{"formula": "rubidium aluminate", "sg": "P2/m", "xc": "r2SCAN", "magnetic moment [μ_B/atom]": 0.0}
{"formula": "trigonal diyttrium dioxide sulfide", "xc": "r2SCAN", "magnetic moment [μ_B/atom]": 0.0}
{"formula": "Ca2Fe(CN)6", "sg": "P-31m", "xc": "r2SCAN", "magnetic moment [μ_B/atom]": 0.0}
{"formula": "Ti3CuN", "sg": "Cmcm", "xc": "PBEsol", "magnetic moment [μ_B/atom]": 0.0}
{"formula": "KRh2Te2", "sg": "I4/mmm", "xc": "r2SCAN", "magnetic moment [μ_B/atom]": 0.2}
{"formula": "Ba3Fe2O7", "sg": "Cmce", "xc": "HSE06", "magnetic moment [μ_B/atom]": 0.0}
{"formula": "Sc2CBi", "sg": "P63/mmc", "xc": "r2SCAN", "magnetic moment [μ_B/atom]": 0.0}
{"formula": "Ca2HgAs2", "sg": "I4/mmm", "xc": "r2SCAN", "magnetic moment [μ_B/atom]": 0.0}
{"formula": "NaLaMgH6", "sg": "P3", "xc": "r2SCAN", "magnetic moment [μ_B/atom]": 0.0}
{"formula": "AuScF6", "sg": "P-1", "xc": "r²SCAN+rVV10", "magnetic moment [μ_B/atom]": 0.0}
{"formula": "lithium manganese(III,IV) oxide", "sg": "Imma", "xc": "r2SCAN", "magnetic moment [μ_B/atom]": 0.0}
{"formula": "Zn3H2Cl4", "sg": "P42/m", "xc": "r2SCAN", "magnetic moment [μ_B/atom]": 0.0}